First-principles data

compound	space group	theory	calculated band gap [eV]
Cs3BiO3	P213	HSE	4.29
CeAuSiH	P-3m1, No. 164	HSE	0.00
Ba2AsBr	R-3m	HSE	1.78
Mg2MnHfO6	R3, No. 146	HSE	3.61
FrIn5S8	C2/m, No. 12	HSE	2.26
Li6CrH8	Fm-3m, No. 225	HSE	0.00
Tl2AgF7	Cmmm, No. 65	HSE	2.85
CsCe2CuSeS3	Cmcm, No. 63	HSE	2.07